[transition-state theory on r²SCAN+rVV10] bare Si(001)-2×1 surface, reaction SiH2Cl2(g) → SiHCl2* + H* (dissociative adsorption) at facing atoms of two dimer rows (bare Si and bare Si), surface supercell of 2.36 nm² (remark: this method missed its lab check on barriers; a state with two lone dangling bonds may have a lower, spin-polarized form): log10 of the rate of crossing the barrier in s⁻¹ (from the gas at 1 Torr, per free site, 400 °C) = 3.0, log10 of the rate of crossing the barrier in s⁻¹ (from the gas at 1 Torr, per free site, 600 °C) = 2.6, log10 of the rate of crossing the barrier in s⁻¹ (from the gas at 1 Torr, per free site, 800 °C) = 2.4, log10 of the rate of crossing the barrier in s⁻¹ (from the gas at 1 Torr, per free site, 1000 °C) = 2.2, log10 of the rate constant of crossing the barrier in s⁻¹ (from the adsorbed state, 400 °C) = 11.6, log10 of the rate constant of crossing the barrier in s⁻¹ (from the adsorbed state, 600 °C) = 11.7
[DFT-HSE06] half-Heusler LiInSn, crystal structure from r2SCAN (remark: its Fermi surface is small, so slight doping could change this greatly): product ρλ of resistivity and mean free path (constant mean free path) = 507 ×10⁻¹⁶ Ω m²
[transition-state theory with Eckart tunneling on ωB97M-V//ωB97X-D3(BJ)] the gas-phase oxidative addition Co(CH2CHCH2)(CO)2 + SiH2Cl2 → Co(CH2CHCH2)(SiH2Cl)Cl(CO)2 (remark: this method missed its lab check on rates; may be far slower at low pressure): log10 of the reaction probability per collision (100 °C, high-pressure limit) = -14.0, log10 of the reaction probability per collision (200 °C, high-pressure limit) = -12.4, log10 of the reaction probability per collision (300 °C, high-pressure limit) = -11.3, log10 of the reaction probability per collision (400 °C, high-pressure limit) = -10.6
[r²SCAN+rVV10] RP-phase Sr3Ti2O7 with 1 Ca_Sr per 2 f.u., stress-free, space group P1, the ideal Ruddlesden-Popper cell's axes a ≤ b (remark: not checked against measurements; the cell is polar, so this may be a frozen ferroelectric's response; includes local shifts around the defects): ionic polarization from formal charges = 4.7 μC/cm²